Simulation summary

compound; case; functional; remark; ¹⁷O quadrupolar coupling constant C_Q [MHz]
a-InGaZnO4 at a low density of 5.24 g/cm³; O atom (bonded to 3 In and 1 Ga at 1.87 to 2.34 Å), pristine structure from quench run 6; HSE06 on r2SCAN geometries; "such values missed their lab check; a learned potential made the glass"; 1.83